Simulation summary

Crystal, System, Theory, Remark, Result
"sphalerite-type AlN with Zn and V occupying 8.33% and 4.17% of the cation sublattice, respectively", "stress-free, one quasi-random Al42Zn4V2N48 cell", HSE06 on r²SCAN+rVV10 geometries, not checked against measurements, "VBO vs. wurtzite phase, anion-site alignment 0.97 eV; ΔCBM vs. wurtzite, anion alignment -0.31 eV"
amorphous In-Zn oxide (In:Zn = 1:2), "O atom (bonded to 1 In and 2 Zn; 3.82 Å from the defect) at interstitial H (charge +1; as a hydroxyl; nearest metals Zn at 2.4 Å, Zn at 2.6 Å, Zn at 2.6 Å, Zn at 2.6 Å and Zn at 2.7 Å)", r²SCAN, "not checked against measurements; a learned potential made the glass; the structure isn't a minimum in HSE06; without the cell's charged background, about 0.2 eV higher per unit of positive charge; with the core hole its sign may differ", "initial-state O 1s core-level binding energy shift relative to the O average in the defect-free film -0.07 eV; O 1s BE shift (initial state only, same atom, defective minus pristine) -0.13 eV"
Al(acac)(CH3) adsorbed on Al-terminated θ-CuAl2(001), acac: acetylacetonate, rev-vdW-DF2, this method missed its lab check, "E_f (vs. Al(s), CH4(g), H2O(g), H2(g)) 2.39 eV"
scission of surface-bound CH2NH into surface-bound CH2 and NH on the Ni/Si termination of NiSi(111), -, harmonic transition-state theory on rev-vdW-DF2, this method missed its lab check on barriers, "log10 of the forward rate constant in s⁻¹ at 200 °C 2.3; log10 of the forward rate constant in s⁻¹ at 300 °C 4.4; log10 of the forward rate constant in s⁻¹ at 400 °C 5.8; lg(k_rev/s⁻¹) at 300 °C, site-normalised, unit coverages 0.9; log10 of the reactive sticking probability at 300 °C 0.0"